When W on Zr's site in ZrSiO4 in I41/amd is calculated with r²SCAN with HSE06 band edges (remark: spin-orbit coupling matters here, and is left out; less sure for a partly filled d or f shell; the host's gap may be too narrow), the (+/2+) thermodynamic transition level above the valence band edge is 2.68 eV, the (+/2+) thermodynamic transition level below the conduction band edge is 3.77 eV, the (0/+) thermodynamic transition level above the valence band edge is 3.99 eV and the (0/+) thermodynamic transition level below the conduction band edge is 2.46 eV. We ran DD-r²SCAN on the Sn–vacancy complex (Sn(Ga)–V(Ga)) in InGaZnO4 (indium gallium zinc oxide) in P2/m (ordered-cation model, N↑ − N↓ equivalent to 1 μB at q = +1 and 2 μB at q = 0, q = +1 not in its lowest-energy configuration but a metastable one) (remark: may be a broken-symmetry spin state; one charge is never the lowest (negative U); the spin is unsure) and found that its generalised configuration coordinate offset ΔQ between the +1 and 0 charge states is 3.00 amu^½ Å and its maximum ionic displacement between the +1 and 0 charge states is 0.15 angstrom.